isolated ruthenium adatom on an unsupported 2H-WSe₂ monolayer; HSE06 (remark: the same atoms are lower as another defect; a hybrid suits the metal reservoir poorly; not checked against measurements); formation energy when neutral (from hcp Ru): 3.90 eV
Si_S defect in a free-standing 2H-WS₂ monolayer; r2SCAN+rVV10 (remark: not checked against measurements); formation energy when neutral (from diamond-structure Si and α-S): 4.15 eV
C replacing one S atom in isolated 1L puckered SnS; HSE06 (remark: not checked against measurements); formation energy when neutral (from graphite and α-S): 4.67 eV
single Se vacancy in a freestanding 1T-HfSe₂ monolayer; HSE06 (remark: depends on the cell's size; not checked against measurements); formation energy when neutral (from solid Se): 3.52 eV; formation energy when neutral (Hf-rich): 1.19 eV; formation energy when neutral (Se-rich): 3.52 eV
V_Sn in free-standing monolayer SnSe (puckered); HSE06 (remark: not checked against measurements); formation energy when neutral (from α-Sn): 1.23 eV; formation energy when neutral (Sn-rich): 1.23 eV; formation energy when neutral (Se-rich): 0.44 eV
Br_Se defect in a free-standing 2H-MoSe₂ monolayer; rev-vdW-DF2 (remark: not checked against measurements); formation energy when neutral (from solid Br and solid Se): 1.44 eV
Ag on Pd's site beside a vacancy of Se in free-standing monolayer PdSe2 (pentagonal); rev-vdW-DF2 (remark: not checked against measurements); formation energy when neutral (from fcc Ag, fcc Pd and solid Se): 2.49 eV
Sn-for-Bi substitution in a freestanding monolayer of BiOCl; HSE06 (remark: not checked against measurements); formation energy when neutral (from α-Sn and solid Bi): 0.79 eV
Al_Te defect in a free-standing 2H-MoTe₂ monolayer; r2SCAN+rVV10 (remark: not checked against measurements); formation energy when neutral (from fcc Al and solid Te): 2.33 eV
Ta_Hf point defect in suspended monolayer 1T-HfS₂; HSE06 (remark: not checked against measurements); formation energy when neutral (from bcc Ta and hcp Hf): 2.40 eV
Rh on Mo's site in free-standing monolayer 2H-MoS2; r2SCAN+rVV10 (remark: a lower bound, as the guest's own compounds aren't counted; not checked against measurements); formation energy when neutral (Mo-rich, with Rh from fcc Rh): 4.07 eV; formation energy when neutral (S-rich, with Rh from fcc Rh): 1.29 eV
Ta_Pt point defect in suspended monolayer 1T-PtSe₂; rev-vdW-DF2 (remark: a lower bound, as the guest's own compounds aren't counted; not checked against measurements); formation energy when neutral (Pt-rich, with Ta from bcc Ta): -0.43 eV; formation energy when neutral (Se-rich, with Ta from bcc Ta): -1.31 eV
Cr_Zr point defect in suspended monolayer 1T-ZrS₂; HSE06 (remark: depends on the cell's size; a hybrid suits the metal reservoir poorly; not checked against measurements); formation energy when neutral (from bcc Cr and hcp Zr): 4.11 eV
copper on the nitrogen site in freestanding monolayer h-BN; HSE06 (remark: not checked against measurements); formation energy when neutral (from fcc Cu and N2 gas): 8.78 eV
F_Se point defect in suspended monolayer 1T-ZrSe₂; rev-vdW-DF2 (remark: depends on the cell's size; a lower bound, as the guest's own compounds aren't counted; not checked against measurements); formation energy when neutral (Zr-rich, with F from F2 gas): -4.65 eV; formation energy when neutral (Se-rich, with F from F2 gas): -2.70 eV
carbon substituting for selenium in a free-standing 2H Janus MoSSe single layer; HSE06 (remark: not checked against measurements); formation energy when neutral (from graphite and solid Se): 3.37 eV
Sn_S point defect in suspended monolayer 1T-SnS₂; rev-vdW-DF2 (remark: not checked against measurements); formation energy when neutral (from α-Sn and α-S): 1.30 eV; formation energy when neutral (Sn-rich): 0.75 eV; formation energy when neutral (S-rich): 2.41 eV
K adatom on free-standing monolayer phosphorene; HSE06 (remark: depends on the cell's size; not checked against measurements); formation energy when neutral (from bcc K): -0.68 eV
In-for-Sn substitution in a freestanding monolayer of SnO; HSE06 (remark: a lower bound, as the guest's own compounds aren't counted; not checked against measurements); formation energy when neutral (Sn-rich, with In from solid In): 0.74 eV; formation energy when neutral (O-rich, with In from solid In): -1.61 eV
a vacancy of Ge in free-standing monolayer GeS (puckered); r2SCAN+rVV10 (remark: not checked against measurements); formation energy when neutral (from diamond-structure Ge): 1.06 eV; formation energy when neutral (Ge-rich): 1.06 eV; formation energy when neutral (S-rich): 0.74 eV
N on Se's site in free-standing monolayer WSSe (Janus 2H); HSE06 (remark: not checked against measurements); formation energy when neutral (from N2 gas and solid Se): 1.45 eV
O on an outer site of N in free-standing monolayer MoSi2N4; HSE06 (remark: depends on the cell's size; not checked against measurements); formation energy when neutral (from O2 gas and N2 gas): 0.18 eV
Hf adatom defect in free-standing monolayer InSe; HSE06 (remark: the same atoms are lower as another defect; not checked against measurements); formation energy when neutral (from hcp Hf): 2.02 eV